Computed values

With r2SCAN+U, we obtain for blödite-type Na2Mn(SO4)2·4H2O a phonon cut-off frequency ν_max of 3539 cm^-1, a highest LO phonon frequency at Γ of 3539 cm^-1, a centroid of the phonon DOS of 842 cm^-1, a θD (from mean phonon frequency) of 1616 K, a maximum phonon gap of 1637 cm^-1 and an E_ZPE of 156.7 meV/atom.
Calculations on MoO(PO4) in P4/n with r2SCAN+U+rVV10 yield a phonon cut-off frequency ν_max of 1203 cm^-1, a highest LO phonon frequency at Γ of 1203 cm^-1, a centroid of the phonon DOS of 500 cm^-1, a θD (from mean phonon frequency) of 958 K, a maximum phonon gap of 255 cm^-1 and an E_ZPE of 92.9 meV/atom.
Calculations on Zn2InCr3S8 in R-3m with DFT (r2SCAN) yield a phonon cut-off frequency ν_max of 386 cm^-1, a highest LO phonon frequency at Γ of 382 cm^-1, a centroid of the phonon DOS of 234 cm^-1, a θD (from mean phonon frequency) of 450 K, a maximum phonon gap of 0 cm^-1 and an E_ZPE of 43.6 meV/atom.
With DFT (r2SCAN), we obtain for Cu2Cr3GeS8 in R-3m a phonon cut-off frequency ν_max of 385 cm^-1, a centroid of the phonon DOS of 237 cm^-1, a θD (from mean phonon frequency) of 454 K, a maximum phonon gap of 13 cm^-1, an E_ZPE of 44.1 meV/atom and a cV(298 K) of 0.506 J g⁻¹ K⁻¹.
With DFT (r2SCAN), we obtain for Cu2Cr3TaS8 in R-3m (remark: has imaginary modes; may be too low, without LO-TO splitting) a phonon cut-off frequency ν_max of 412 cm^-1.
With DFT (r2SCAN), we obtain for ScRhF6 in R-3 a phonon cut-off frequency ν_max of 670 cm^-1, a highest LO phonon frequency at Γ of 670 cm^-1, a centroid of the phonon DOS of 307 cm^-1, a θD (from mean phonon frequency) of 590 K, a maximum phonon gap of 79 cm^-1 and an E_ZPE of 57.2 meV/atom.
With r2SCAN+rVV10, we obtain for ordered GaTe0.25Se0.75 in P6_3mc a phonon cut-off frequency ν_max of 303 cm^-1, a centroid of the phonon DOS of 154 cm^-1, a θD (from mean phonon frequency) of 296 K, a maximum phonon gap of 54 cm^-1, an E_ZPE of 28.7 meV/atom and a cV(298 K) of 0.293 J g⁻¹ K⁻¹.
Calculations on Ti5Sn3 in P6_3/mcm with DFT (r2SCAN) yield a phonon cut-off frequency ν_max of 322 cm^-1, a centroid of the phonon DOS of 183 cm^-1, a θD (from mean phonon frequency) of 351 K, a maximum phonon gap of 6 cm^-1, an E_ZPE of 34.0 meV/atom and a cV(298 K) of 0.311 J g⁻¹ K⁻¹.
With DFT (r2SCAN), we obtain for CuMgO2 in I4_1/amd a phonon cut-off frequency ν_max of 638 cm^-1, a highest LO phonon frequency at Γ of 638 cm^-1, a centroid of the phonon DOS of 351 cm^-1, a θD (from mean phonon frequency) of 674 K, a maximum phonon gap of 0 cm^-1 and an E_ZPE of 65.4 meV/atom.
Calculations on BaZr(BO3)2 in R-3c with DFT (r2SCAN) yield a phonon cut-off frequency ν_max of 1400 cm^-1, a highest LO phonon frequency at Γ of 1400 cm^-1, a centroid of the phonon DOS of 496 cm^-1, a θD (from mean phonon frequency) of 952 K, a maximum phonon gap of 232 cm^-1 and an E_ZPE of 92.3 meV/atom.
With DFT (r2SCAN), we obtain for La2Rh2In in P4/mbm a phonon cut-off frequency ν_max of 149 cm^-1, a centroid of the phonon DOS of 82 cm^-1, a θD (from mean phonon frequency) of 157 K, a maximum phonon gap of 0 cm^-1, an E_ZPE of 15.2 meV/atom and a cV(298 K) of 0.205 J g⁻¹ K⁻¹.
With DFT (r2SCAN), we obtain for Rh2O3(II)-type Ga2O3 a phonon cut-off frequency ν_max of 737 cm^-1, a centroid of the phonon DOS of 385 cm^-1, a θD (from mean phonon frequency) of 739 K, a maximum phonon gap of 0 cm^-1, an E_ZPE of 71.6 meV/atom and a cV(298 K) of 0.493 J g⁻¹ K⁻¹. In the lab, Ga2O3 (C2/m) shows a Debye temperature of 738 K.
With r2SCAN+rVV10, we obtain for RbEuSiS4 in P2_12_12_1 (remark: may be too low, without LO-TO splitting) a phonon cut-off frequency ν_max of 546 cm^-1.
With r2SCAN+U+rVV10, we obtain for SnVF2 in C2/m (remark: has imaginary modes; may be too low, without LO-TO splitting) a phonon cut-off frequency ν_max of 469 cm^-1.
With r2SCAN+U, we obtain for SrCo2(PO4)2 in P-1 a phonon cut-off frequency ν_max of 1180 cm^-1, a highest LO phonon frequency at Γ of 1180 cm^-1, a centroid of the phonon DOS of 451 cm^-1, a θD (from mean phonon frequency) of 865 K, a maximum phonon gap of 242 cm^-1 and an E_ZPE of 83.9 meV/atom.
With r2SCAN+rVV10, we obtain for CoN2F2 in P-3m1 a phonon cut-off frequency ν_max of 2413 cm^-1, a centroid of the phonon DOS of 360 cm^-1, a θD (from mean phonon frequency) of 691 K, a maximum phonon gap of 1953 cm^-1, an E_ZPE of 67.0 meV/atom and a cV(298 K) of 0.835 J g⁻¹ K⁻¹.